Calculated properties

rhombohedral NbSi₆C₃Ge₄ (R3m); PET-MAD-S 1.6 (machine-learned potential); bulk modulus 113 GPa
2H-InAgO₂; PET-MAD-S 1.6 (machine-learned potential); bulk modulus 119 GPa
orthorhombic CuAlSe₂ (Pmn2₁); SevenNet-0 (machine-learned potential); bulk modulus 56 GPa; vs measured: CuAlSe2 (chalcopyrite, I-42d): bulk modulus = 84 GPa
rhombohedral MoPt₃ (R3̄m); EAM (force field); bulk modulus 233 GPa
monoclinic C₄Br₂F₆Te (C2/c); rVV10; bulk modulus 11 GPa
orthorhombic In₂Al₃As₄Sb (Imm2), using the Ga₂Al₃As₄Sb cell parameters; PET-OMat-S (machine-learned potential); bulk modulus 80 GPa
TiIrCoCu (Pmmm); MACE-MPA-0 (machine-learned potential); bulk modulus 219 GPa
orthorhombic ScTiCu (Cmmm); DFT-PBEsol; bulk modulus 100 GPa
tetragonal CuBGeS₄ (I4̄); DFT-PBEsol; bulk modulus 68 GPa
MoMnFeZn (F-43m); PET-OMat-S (machine-learned potential); bulk modulus 204 GPa
tetragonal CrV₂CN₂ (I4/mmm); DFT-PBEsol (remark: not the ground state); bulk modulus 277 GPa
rhombohedral Cd₃HgZn₄Te₈ (R3m); PET-OMat-S (machine-learned potential); bulk modulus 37 GPa
TaPd8 (I4/mmm); DFT-PBEsol; bulk modulus 216 GPa
trigonal AlPSiS (P3m1); DFT (LDA); bulk modulus 37 GPa
trigonal Mg₃SSe₂ (P3m1); DFT-PBEsol; bulk modulus 51 GPa
rhombohedral Cu₂AlInO₄ (R3̄m); CAM-B3LYP; bulk modulus 157 GPa